DFT results

CrCo4 in I4/m, (110) surface, 7.7 Å film
functional: DFT (PBEsol)
remark: doubtful
workfunction: 4.48 eV

Ca2Mg3Zn in P63/mmc, (10-10) surface, 5.3 Å film
functional: DFT (PBEsol)
workfunction: 3.12 eV

(1 0 0)-oriented SrPdSb surface in I4_1md, 9.0 Å film
functional: r2SCAN meta-GGA
workfunction: 3.54 eV

TiTaSb in I4/mmm, (100) surface, 8.0 Å film
functional: DFT (PBEsol)
workfunction: 4.36 eV

(11-20)-oriented LaY4Al2 surface in R-3m, 8.0 Å film
functional: HSE12s
workfunction: 3.44 eV

(11-20)-oriented TaWN2 surface in P3m1, 4.5 Å film
functional: DFT (PBEsol)
workfunction: 3.83 eV

LaY3In2, (110) film, about 9 Å thick ({10-10} on the underlying hexagonal axes)
functional: DFT-LDA
workfunction: 3.73 eV

Y2Pd2Ga in P4/mbm, (101) surface, 11.5 Å film
functional: DFT (PBEsol)
workfunction: 3.26 eV

(1 0 0)-oriented Mg2Ir2Al surface in Immm, 5.8 Å film
functional: optPBE-vdW
workfunction: 4.71 eV

ThPd2Ge2, thin (100)-oriented layer, about 8 Å thick
functional: SG4
workfunction: 4.08 eV

(1 1 0)-oriented Ba2Ag surface in I4/mmm, 11.5 Å film
functional: HSE06 hybrid DFT
workfunction: 2.35 eV

Cu2HgSnS4 in Pmn21, (010) surface, 13.4 Å film
functional: r2SCAN meta-GGA
workfunction: 5.31 eV

ZrV2Te6, phosphorus substitutional on tellurium (next to 2 V and 1 Zr) in a sheet, 1 in 18
functional: DFT (PBEsol)
workfunction: 4.83 eV

(1 0 0)-oriented PrRh2Si2 surface in I4/mmm, 6.1 Å film
functional: PBEsol+U+SOC
workfunction: 4.01 eV

(1 0 0)-oriented LaFe2PN surface in Cmcm, 7.5 Å film
functional: SOGGA
workfunction: 3.59 eV

(1 0 1)-oriented L10 VIr surface in P4/mmm, 4.4 Å film
functional: DFT (PBEsol)
workfunction: 4.67 eV